Computed values

- Zr3B4 (Immm): r²SCAN volume per atom 12.1 A^3/atom
- BiCu₂F₇ (C2/c): r²SCAN volume per atom 15.4 A^3/atom
- W2CoNiSi2 (Ama2): r²SCAN volume per atom 12.0 A^3/atom
- GeC4F2 (C2/m), no spin: r2SCAN+rVV10 volume per atom 14.5 A^3/atom
- CoPd2S4 (Fd-3m): r²SCAN volume per atom 17.0 A^3/atom
- Ca12Mg7 (Im-3): r²SCAN volume per atom 35.7 A^3/atom
- Ag₂Bi₆Te₅S₅ (Pm): GGA-PBE volume per atom 30.3 A^3/atom
- Cs₂BaBr₄ (Pbam): r2SCAN+rVV10 volume per atom 44.5 A^3/atom